Relaxed structures from a DFT study of the gas-phase oxidative addition NiCl2 + CH4 → NiH(CH3)Cl2

They can include metastable forms and fragments. Learned potentials proposed many of the starting structures.

A free molecule (1 C, 2 Cl, 4 H and 1 Ni atoms, singlet), relaxed in ωB97X-D3(BJ):
8
pbc="F F F"
Ni 0.306 -0.876 0.467
C -0.477 0.611 -0.422
H -1.465 0.161 -0.604
H 0.071 0.807 -1.349
H -0.523 1.461 0.265
Cl 1.028 -1.825 -1.234
Cl -0.3 -0.364 2.387
H 1.361 0.025 0.491

A free molecule (1 C, 2 Cl, 4 H and 1 Ni atoms, singlet), relaxed in ωB97X-V:
8
pbc="F F F"
Ni 0.306 -0.875 0.465
C -0.476 0.613 -0.422
H -1.467 0.165 -0.605
H 0.069 0.813 -1.35
H -0.524 1.464 0.265
Cl 1.03 -1.835 -1.227
Cl -0.299 -0.373 2.386
H 1.361 0.026 0.488
